Formula, Symmetry, System, Method, Result
SrPtSn2Si, #107, -, DFT-PBEsol, density of states within about 0.2 eV of the Fermi energy 0.278 states/eV per atom; Hill shear modulus 34.32 GPa; Young's modulus (Voigt–Reuss–Hill average) 90.02 GPa; C11 120.5 GPa; C12 49.40 GPa; C13 63.59 GPa
Sc2Pd2PBiO2, #99, -, hybrid DFT (HSE06), density of states within about 0.2 eV of the Fermi energy 0.349 states/eV per atom
TaV2N3, #155, in the TaW2N3 lattice, optB88-vdW, density of states within about 0.2 eV of the Fermi energy 0.099 states/eV per atom
LaGaSi, #12, -, DFT-PBEsol, density of states within about 0.2 eV of the Fermi energy 0.499 states/eV per atom; polarization-averaged intraband plasma energy 2.887 eV; ρ_0λ averaged over transport directions 25.03 10⁻¹⁶ Ω m²